Computed values

Within B3LYP, tetragonal lithium aluminum disulfide (space group I-42d) is found to have a volume of 20 Å³/atom. Within MACE-MPA-0+D3(BJ) (machine-learned potential), BaSr2Zr3O9 (space group P4/mmm) is found to have a volume of 15 Å³/atom. Within GGA-PBEsol, rhombohedral tin triphosphide (space group R-3m) is found to have a lattice constant a of 7.369 Å, a lattice constant c of 10.35 Å, a density of 4.332 g/cm³ and a mean distance to the nearest neighbour of 2.339 Å. In the lab, it shows a = 7.366 Å (XRD) and a density of 4.1 g/cm³ (273 K). cotunnite hafnia (space group Pnma) was studied in r²SCAN, where its mean electronic relative permittivity equals 5.317 and its long-wavelength refractive index (mean over directions) equals 2.306. Experiment gives HfO2 (phase not stated) an electronic permittivity of 4 (refractive index squared) and a refractive index of 1.95 (infrared). SrAs3 (space group C2/m) was studied in vdW-DF2, where its formation energy equals -0.6 eV/atom. CaFe2Al3 (space group P4/mmm) (on the lattice of CaRu2Al3) was studied in SevenNet-0 (machine-learned potential) (remark: without LO-TO splitting), where its highest zone-center phonon equals 282 cm-1. trigonal Hf2SSe2Te (space group P3m1) was studied in r2SCAN+rVV10, where its formation energy equals -1.5 eV/atom. zinc-blende magnesium selenide (space group F-43m) (under biaxial strain of -0.75% in the (110) plane) was studied in MS1, where its volume equals 26 Å³/atom.